According to HSE06 with 45% exact exchange, ordered Cs0.5Li0.5Pb (#166) (share: 45) has a HSE06 gap at a Fock exchange fraction of 45% of 0.00 eV.